Calculated properties

crystal & space group & system & method & work function φ [eV] \\
\hline
FrRbO4 & C2/m & (010) surface, 6.4 Å film & PBEsol & 3.74 \\
TiBi & P4/nmm & two-dimensional (2D) nanosheet, layer count 2 & rev-vdW-DF2 & 4.50 \\